DFT results

[DFT-PBEsol] Ni diffusion along the Σ5 (310)[001] symmetric tilt grain boundary in fcc Ag (remark: the same calculation in r2SCAN missed its lab check): migration energy of the Ni–vacancy pair on Ag sites along [001] = 0.70 eV, migration energy of the Ni–vacancy pair on Ag sites along [1-30] = 0.84 eV, Ni interstitial(cy) migration barrier along [001] = 0.72 eV, Ni interstitial(cy) migration barrier along [1-30] = 1.10 eV